First-principles data

Formula & System & Theory & Remark & Result \\
\hline
Mo(110) whose terrace holds 0.9 F atoms per nm² & etch step *MoOF3 + *F → MoOF4(g) (the Mo is an adatom, and takes F from the terrace), simulation cell with a 1.12 nm² cross-section parallel to the surface & r²SCAN+rVV10 & not checked against measurements & reaction energy (to the adsorbed product in its lowest form found) 0.54 eV \\
pristine Ru(0001) & reaction C3H8ClSi* + H2O → SiMe3Cl + OH* at a full inhibitor layer of chlorotrimethylsilane (bound by SiMe3Cl → SiC3H8Cl* + ½ H2; 1.9 per nm²), cell footprint 1.57 nm² & rev-vdW-DF2//r²SCAN+rVV10 & r2SCAN+rVV10 missed its lab check on layers' densities and losses; some of the layer's molecules broke further as it was packed; the reference surface relaxed to a lower form; the surface rearranged as it relaxed & reaction energy (from the separated reactants to the adsorbed products) -0.12 eV; reaction energy (from the separated reactants to the separated products) 0.10 eV; reaction energy (from the separated reactants to the separated products, with the surface annealed) -0.13 eV; desorption energy of the gaseous product 0.22 eV \\
otherwise H-covered Ge (001)-2×1 surface with −3.0% in-plane lattice strain & reaction Cl* + H* → HCl(g) (recombinative desorption) with one atom from each of two neighbouring top atoms that aren't dimerised (GeH-Cl and GeH-H), cell cross-section 2.41 nm² parallel to the surface & HSE06-D3(BJ)//r²SCAN+rVV10 & not checked against measurements & reaction energy (to the separated products) 0.53 eV; reaction energy (to the adsorbed products, before desorption) 0.34 eV; desorption energy of the gaseous product 0.19 eV \\
a-TiO$_{2}$ (4.1 OH/nm²) & reaction O-H* + Ru(EtCp)2 → O-Ru(EtCp)* + EtCpH (Ru(EtCp)2 = bis(ethylcyclopentadienyl)ruthenium) at a full inhibitor layer of acetylacetone (enol) (bound by Hacac + OH* → C5H7O2* + H2O; 2.0 per nm²), cell footprint 1.46 nm² & HSE06-D3(BJ)//r²SCAN+rVV10 & not checked against measurements; one patch of a glass that a learned potential made & reaction energy (from the separated reactants to the adsorbed products) 0.97 eV; reaction energy (from the separated reactants to the separated products) 0.75 eV \\
organosilicate glass (SiCOH) with one methyl group to each Si (modelled as Si22C22O33H66) & reaction Si-CH3 + NH3 → Si-NH2 + CH4 of one molecule with one Si-CH3 bond, at one 1.83 Å bond picked as typical, with the attacked Si bonded to 3 O and 1 C, and the leaving C to 3 H and 1 Si at angles of 110°, 111° and 111° to the bond & PBE0-D3(BJ) on r²SCAN+rVV10 geometries & the same calculation in r2SCAN+rVV10 missed its lab check on reaction energies; the glass is a bond-switching model; the molecule splits at another bond first & reaction energy (from the free gas and the empty glass, with the by-product removed to the gas, negative if favourable) -0.64 eV \\
Si(110) with one H on each top Si atom & etch step (*Si)SiF3 + F(g) → *Si• + SiF4(g) (F• breaking the last Si-Si back bond; once the site has reacted with 2 HF), simulation cell with a 1.25 nm² cross-section parallel to the surface & RPBE//r²SCAN+rVV10 & not checked against measurements & reaction energy (from the separated reactants to the separated products) -6.06 eV; reaction energy (from the separated reactants to the adsorbed products, before desorption) -5.88 eV; desorption energy of the gaseous product -0.18 eV \\
methylated amorphous SiO$_{2}$ as a model for SiOCH, with 2.8 Si–CH$_{3}$ nm⁻² and 1.4 OH nm⁻² & reaction O-H* + Mo(C6H6)2 → O-Mo(C6H6)(C6H6·H)*, cell footprint 1.45 nm² & ωB97M-V//r²SCAN+rVV10 & not checked against measurements; a structure isn't fully relaxed; one patch of a glass that a learned potential made; the slab may have a lower form & reaction energy (from the separated reactants to the adsorbed products) -0.47 eV \\
the reaction CCHCHC(C)CHC* → CCHCHCCHC* + C* on Ir(111) & - & optB88-vdW//rev-vdW-DF2 & not checked against measurements & reaction energy (each species adsorbed separately) 0.04 eV \\
elementary step RuHCl(CO)$_{3}$(ads) + H(ads) → RuCl(CO)$_{3}$(ads) + H$_{2}$(ads) on the Al-terminated (100) surface of RuAl & - & r²SCAN+rVV10//rev-vdW-DF2 & this method puts whole depositions too far uphill & reaction energy (each species adsorbed separately) 0.15 eV \\
CH$_{3}$OH(ads) → CH$_{2}$OH(ads) + H(ads) on the Rh(211) surface & - & optB88-vdW//rev-vdW-DF2 & not checked against measurements & reaction energy (each species adsorbed separately) -0.28 eV \\
amorphous WO$_{3}$ with 4.1 × 10¹⁴ OH/cm² (model of W native oxide) & reaction O-[C5H13O2Si]* + Hf(NMe2)4 → O-Hf(NMe2)3* + [C5H13O2Si]NMe2 (Hf(NMe2)4 = tetrakis(dimethylamido)hafnium) at a full inhibitor layer of trimethoxy(propyl)silane (bound by Si(nPr)(OMe)3 + H* → SiC5H13O2* + CH4O; 2.0 per nm²), less one molecule per cell,, cell footprint 1.46 nm² & r²SCAN+rVV10 & not checked against measurements; one patch of a glass that a learned potential made & reaction energy (from the separated reactants to the adsorbed products) -0.56 eV \\
reaction Mo((CH3)3CN)2(N(CH3)2)2* → Mo((CH3)3CN)2(CH3NCH2)(N(CH3)2)* + H* on Si-terminated tetragonal MoSi2(112) & - & rev-vdW-DF2 & this method puts whole depositions too far uphill & reaction energy (each species adsorbed separately) 0.04 eV \\
hydrogenation of iPr-amd by NH$_{3}$ to HiPr-amd and NH$_{2}$ on copper (111) (all species adsorbed) & HiPr-amd: N,N'-diisopropylacetamidine, iPr-amd: N,N'-diisopropylacetamidinate & r²SCAN+rVV10//rev-vdW-DF2 & not checked against measurements & reaction energy (each species adsorbed separately) 0.40 eV \\
SiF$_{2}$N(CH$_{3}$)$_{2}$(ads) → N(CH$_{3}$)$_{2}$(ads) + SiF$_{2}$(ads) on C54-phase TiSi$_{2}$(111) with Si termination & - & RPBE//rev-vdW-DF2 & not checked against measurements & reaction energy (each species adsorbed separately) 0.62 eV \\